With DFT (LDA), we obtain for Ga on the Al site in BeAl₂SiN₄ (space group I-42m, No. 121) (sublattice concentration 1/16) (remark: doubtful: it includes the strain energy of another functional's geometry) a substitution energy of 1.86 eV.
With MACE-MPA-0 (machine-learned potential), we obtain for Cu substituting for Al (site 2 of 2) in SrAl4O7 (space group C2/c) (1 in 16) a substitution energy of 7.17 eV.
With hybrid DFT (HSE06), we obtain for Cu on the Cd site in Mg₃CdO₄ (space group Pmn2₁, No. 31) (sublattice concentration 1/4) (remark: doubtful: it includes the strain energy of another functional's geometry) a substitution energy of 1.34 eV.
With r²SCAN+SOC, we obtain for Zn on the In site in Ti₂NbIn (space group Fm-3m, No. 225) (sublattice concentration 1/8) a substitution energy of 0.49 eV.
Calculations on Sb on the Se site in CsHSe (space group R3m, No. 160) (sublattice concentration 1/16) with DFT (r2SCAN) yield a substitution energy of 2.62 eV.
With DFT (PBEsol), we obtain for Cd on the Ag site (next to 12 Ag) in Ag₃Cu₂ (space group P4/mmm, No. 123) (sublattice concentration 1/24) a substitution energy of -0.27 eV.
Calculations on Br substituting for Cu in LaCuO3 (space group R-3c) (1 in 8) with DFT (r2SCAN) (remark: doubtful) yield a substitution energy of 3.59 eV.
With N12, we obtain for Sb on the Ni site in Ni₂Mn₃O₈ (space group C2/m, No. 12) (sublattice concentration 1/8) (remark: doubtful: it includes the strain energy of another functional's geometry) a substitution energy of 0.08 eV.
With SOGGA, we obtain for Pb on the Ga site (next to 4 N) in Ga₃Al₂N₄P (space group Cm, No. 8) (sublattice concentration 1/9) a substitution energy of 3.23 eV.
Calculations on Hg on the Ga site (site 2 of 2) in monoclinic gallium(III) selenide (sublattice concentration 1/20) with SevenNet-l3i5 (machine-learned potential) yield a substitution energy of 1.39 eV.
Calculations on Rh on the Al site in chalcopyrite copper aluminum ditelluride (sublattice concentration 1/8) with SevenNet-0 (machine-learned potential) yield a substitution energy of 0.87 eV.
With vdW-DF3-opt2, we obtain for Pb on the Ga site (site 3 of 4) in Ga₄AlN₂P₃ (space group R3m, No. 160) (sublattice concentration 1/12) (remark: doubtful: it includes the strain energy of another functional's geometry) a substitution energy of 0.96 eV.
Calculations on Sc on the Cu site in L10 AuCu (sublattice concentration 1/16) with hybrid DFT (HSE06) (remark: doubtful: it relaxed to a cell whose proportions differ from the given one's by over 8%) yield a substitution energy of -1.62 eV.
Calculations on O on the Cl site (next to 1 Mg and 2 Mn) in a sheet of Mg₂MnCl₆ (sublattice concentration 1/18) with DFT (LDA) (remark: doubtful: it includes the strain energy of another functional's geometry) yield a substitution energy of -0.66 eV.
With DFT (r2SCAN), we obtain for Hf substituting for Nb in NbVSb4 (space group Cm) (1 in 6) a substitution energy of -0.26 eV.
Calculations on Pd substituting for Hg in Cu2HgSnTe4 (space group I-42m) (1 in 4) with BEEF-vdW (remark: doubtful: it includes the strain energy of another functional's geometry) yield a substitution energy of 0.01 eV.
Calculations on Mn on the vanadium site in Ti₄VN₄ (space group I4/m, No. 87) (sublattice concentration 1/4) with MACE-MPA-0 (machine-learned potential) yield a substitution energy of 1.15 eV.
Calculations on Ag on the Cu site in Sr₃Au₄Cu₂ (space group C2/m, No. 12) (sublattice concentration 1/6) with BEEF-vdW (remark: doubtful: it includes the strain energy of another functional's geometry) yield a substitution energy of -0.11 eV.
With DFT (r2SCAN), we obtain for Pd on the Co site in full-Heusler FeCo₂Ga (sublattice concentration 1/16) a substitution energy of -0.28 eV.
Calculations on Ta substituting for Ti in Ti2GaC MAX phase (space group P63/mmc) (1 in 16) with DFT (PBEsol) yield a substitution energy of 0.17 eV.
With DFT (r2SCAN), we obtain for S on the F site in PdNF (space group P-1, No. 2) (sublattice concentration 1/12) a substitution energy of 2.02 eV.
Calculations on Ga on the Cd site (site 3 of 3) in MgCd₆Te₇ (space group Cm, No. 8) (sublattice concentration 1/12) with DFT (r2SCAN) yield a substitution energy of 1.24 eV.
Calculations on Bi on the Re site in a sheet of ZrReSe₄ (sublattice concentration 1/6) with r²SCAN+D3(BJ)-ATM yield a substitution energy of 0.09 eV.
With hybrid DFT (HSE06), we obtain for Pb on the Nb site in C15 NbCo₂ (sublattice concentration 1/8) a substitution energy of 1.10 eV.
Calculations on Bi on the Sn site in AuSnInSe₃ (space group Cmcm, No. 63) (sublattice concentration 1/6) with MACE-MPA-0 (machine-learned potential) yield a substitution energy of 0.23 eV.
With PET-OMat-S (machine-learned potential), we obtain for P substituting for S (site 1 of 3) in Ga4TeS3 (space group Cm) (1 in 12) (remark: doubtful: it includes the strain energy of another functional's geometry) a substitution energy of 1.24 eV.
With MACE-MPA-0 (machine-learned potential), we obtain for In on the Sn site (8-fold site) in Rh₅Sn₃ (space group Cmmm, No. 65) (sublattice concentration 1/12) a substitution energy of 0.38 eV.
With hybrid DFT (HSE06), we obtain for Se on the C site (site 5 of 5) in silicon carbide (space group P3m1, No. 156) (sublattice concentration 1/20) (remark: doubtful: it includes the strain energy of another functional's geometry) a substitution energy of 3.97 eV.
Calculations on I substituting for Te (site 1 of 2) in mitrofanovite Pt3Te4 (space group R-3m) (1 in 16) with DFT (r2SCAN) yield a substitution energy of 0.55 eV.
With DFT (r2SCAN), we obtain for Te on the Se site (site 1 of 4) in 6R-tantalum diselenide (space group R3m, No. 160) (sublattice concentration 1/16) (remark: doubtful: it includes the strain energy of another functional's geometry) a substitution energy of 0.78 eV.
With DFT (LDA), we obtain for Pb substituting for Al (site 2 of 2) in InGaAlSb3 (space group Pm) (1 in 4) (remark: doubtful: it includes the strain energy of another functional's geometry) a substitution energy of 0.97 eV.
With DFT (PBEsol), we obtain for Sn on the Co site in Co₈PdS₈ (space group I4/mmm, No. 139) (sublattice concentration 1/16) a substitution energy of 3.26 eV.